| compound | space group | case | functional | result |
|---|---|---|---|---|
| Ir3Ru3W2 | Pm | neutral Ir vacancy (VIr) (site 2 of 3), 32-atom cell | PBEsol | DOS within ~0.4 eV of EF 0.646 states/eV per atom |
| B6C | R-3m | - | r2SCAN | DOS within ~0.4 eV of EF 0.148 states/eV per atom |
| L12 Co3Ta | - | Bi substitutional on Ta (BiTa), 1 in 8 | LDA | DOS within ~0.4 eV of EF 1.187 states/eV per atom |
| CaSi2 | I41/amd | Sr substituting for Ca, 1 in 18 | r2SCAN+D3(BJ)-ATM | DOS within ~0.4 eV of EF 0.261 states/eV per atom |
| Mo5Nb | C2/m | neutral Mo-on-Nb antisite defect (MoNb), 36-atom cell | PBEsol | DOS within ~0.4 eV of EF 0.585 states/eV per atom |
| AuNb2C | R-3m | neutral Au vacancy (VAu), 28-atom cell | r2SCAN+SOC | DOS within ~0.4 eV of EF 0.519 states/eV per atom |
| In2Ti5N3 | R-3m | Ga substitutional on In (GaIn), 1 in 8 | r2SCAN | DOS within ~0.4 eV of EF 0.499 states/eV per atom |
| Al3NiRhIrZr3 | P3 | neutral Zr-on-Al antisite defect (ZrAl), 27-atom cell | r2SCAN+SOC | DOS within ~0.4 eV of EF 0.536 states/eV per atom |
| Co7Ga | Fm-3m | - | PBEsol | DOS within ~0.4 eV of EF 1.398 states/eV per atom; electron spin polarization in an energy window around EF -54.59 %; largest on-site spin moment 1.507 μ_B |
| Zr3Te2 | I4/mmm | neutral Te vacancy, 25-atom cell | r2SCAN+D3(BJ) | DOS within ~0.4 eV of EF 0.677 states/eV per atom |
| Ga3In3P2Sb4 | Cm | neutral Sb-on-Ga antisite defect (SbGa) (next to 2 P and 2 Sb), 36-atom cell | vdW-DF2 | DOS within ~0.4 eV of EF 0.134 states/eV per atom |
| Pt2Si3 | P6_3/mmc | Re substitutional on Pt (RePt), 25% Re | optB88-vdW | DOS within ~0.4 eV of EF 0.389 states/eV per atom |
| NiMg5 | P-62m | neutral Mg vacancy (VMg) (next to 10 Mg and 2 Ni), 36-atom cell | SCAN | DOS within ~0.4 eV of EF 0.448 states/eV per atom |
| Ni2Co4Fe | Cm | - | MGGAC | DOS within ~0.4 eV of EF 0.881 states/eV per atom; electron spin polarization in an energy window around EF -70.28 %; largest on-site spin moment 2.770 μ_B |
| L12 Ni3Si | - | Re substitutional on Si (ReSi), 1 in 8 | r2SCAN | DOS within ~0.4 eV of EF 0.631 states/eV per atom |
| HfTa2Nb3C6 | P3m1 | neutral Ta vacancy (site 1 of 2), 48-atom cell | PBEsol | DOS within ~0.4 eV of EF 0.307 states/eV per atom |